{"formula": "α-cristobalite SiO2(101) with 4.9 single Si-OH groups per nm²", "case": "reaction O-Ga(NMe2)2* + H → O-Ga(NMe2)* + HNMe2 (ligand's removal by a hydrogen atom; following O-H* + Ga(NMe2)3 → O-Ga(NMe2)2* + HNMe2; the grafted Ga is bonded to one O and one OH of the surface), slab model with a 1.63 nm² lateral cell", "xc": "r2SCAN+rVV10", "remark": "the saddle may be that of another motion", "transition-state Bader charge of the reacting Ga atom [e]": 1.82, "transition-state Bader charge of the reacting N atom [e]": -1.20, "transition-state Bader charge of the reacting H atom [e]": 0.00}
{"formula": "NH2/H-terminated GaN(10-10) (one NH2 per surface Ga, one H per surface N)", "case": "reaction NH2* + MeOH → OMe* + NH3 (surface group's replacement), simulation box cross-sectional area: 0.99 nm2", "xc": "r2SCAN+rVV10", "remark": "charges from the smooth valence density", "transition-state Bader charge of the reacting gallium atom [e]": 1.69, "transition-state Bader charge of the reacting nitrogen atom [e]": -1.36, "transition-state Bader charge of the reacting oxygen atom [e]": -1.24, "transition-state Bader charge of the reacting hydrogen atom [e]": 0.49}